formula; symmetry; functional; formation energy [eV/atom]
intermetallic Ru3Co2Al5; P2/m; SevenNet-0 (machine-learned potential); -0.68
hafnium iron germanide Hf4Fe7Ge6; Im-3m; DFT (PBE); -0.45